DFT results

Ni at the Mn position (NiMn) in MnPt [P4/mmm] (1 in 16) was studied in SevenNet-l3i5 (machine-learned potential), where its substitutional energy equals 1.11 eV.
MoPt₂S₅Te [Cm] was studied in MS-B86bl, where its mh* (harmonic average over directions) equals 0.909 m0.
Within HISS, the (11-20) surface of KMnSbI6 [P312] (11.3 Å film) is found to have an ionization potential of 6.97 eV.
Within r2SCAN+D3(BJ), Ag₂Cl₆InNa [R3] is found to have a heat of formation of -1.27 eV per atom.
Within MS-B86bl, the (11-20) surface of Ca2BiSb [R3m] (4.9 Å film) is found to have a theoretical minimum direct band gap of 0.403 eV.
Within r2SCAN, the (001) surface of TaMoB [Cmcm] (7.9 Å film) is found to have an electron work function of 3.81 eV.
Within r2SCAN+rVV10, Ge substituting for As (site 1 of 6) in In2Ga5PAs6 [Cm] (1 in 18) (remark: doubtful) is found to have a substitutional energy of 1.28 eV.
Se at the Sc position (SeSc) in B1 scandium mononitride (1 in 27) was studied in PBEsol, where its density of states within about 0.4 eV of the Fermi energy equals 0.063 states/eV per atom.
Within r2SCAN, α-IrV is found to have a density of states within about 0.2 eV of the Fermi energy of 0.503 states/eV per atom and an average Fermi velocity of 3.087 10⁵ m/s.
HgZnSSe [Pm] was studied in PBEsol, where its V/N equals 23.7 A^3/atom.
Cu at the Ni position (CuNi) (site 3 of 3) in Ge₈Ni₃PdPt₄ [Cm] (1 in 6) was studied in PET-OMat-S (machine-learned potential), where its substitutional energy equals 0.78 eV.
Within LDA, the Mg₂SSe(0 1 0) surface [Pmmn] (21.3 Å film) is found to have an electron affinity of 3.30 eV.